Simulation summary

PET-OMat-S (machine-learned potential) run on monoclinic Ti4CN3 (#12) finished: V/N = 9.8 Å^3/atom
SevenNet-l3i5 (machine-learned potential) run on orthorhombic Ni2CoSi6 (#71) finished: V/N = 13.1 Å^3/atom
GFN1-xTB (tight binding) run on In3GaAl4P6As2 (Cm) finished: V/N = 23.2 Å^3/atom
PBE+U run on BaSrTi2O6 (I4mm) finished: V/N = 12.8 Å^3/atom